* Rb3Ag3Bi2 in R-3m: r²SCAN+rVV10 total magnetic moment per atom 0.00 μB per atom
* TlCa6Li2 in P-62m: r²SCAN (remark: the magnetic order is undecided) total magnetic moment per atom 0.09 μB per atom
* MnBa2O4 in I4/mmm: r²SCAN+U total magnetic moment per atom 0.00 μB per atom
* alpha-quartz GeO2: HSE06 total magnetic moment per atom 0.00 μB per atom
* AlNi3O6 in R3: r²SCANh (remark: the magnetic order is undecided) total magnetic moment per atom 0.00 μB per atom
* Sn7Ga8NiF40 in P1: r²SCAN (remark: the magnetic order is undecided) total magnetic moment per atom 0.04 μB per atom
* CsCl-type AlGd in Pm-3m: r²SCAN total magnetic moment per atom 0.00 μB per atom
* NaBa3TaO6 in R-3c: r²SCAN total magnetic moment per atom 0.00 μB per atom